Simulation summary

compound, case, theory, remark, activation barrier from the adsorbed reactant [eV]
breakup of adsorbed acac into adsorbed CH3C(O)CHC(CH2)O and adsorbed H on the Al-terminated Ni2Al3(10-11) facet, acac: acetylacetonate, optB88-vdW//rev-vdW-DF2, the same calculation in rev-vdW-DF2 missed its lab check, 0.79